Computed values

Calculations on electron carriers in LaInGeS4 [P2_1] with HSE06 + SOC yield a thermoelectric power at 600 K and a carrier density of 1e+18 cm⁻³ of -642 uV/K, a thermoelectric power at 600 K and a carrier density of 1e+19 cm⁻³ of -444 uV/K, a thermoelectric power at 600 K and a carrier density of 1e+20 cm⁻³ of -250 uV/K and a thermoelectric power at 600 K and a carrier density of 1e+21 cm⁻³ of -73 uV/K.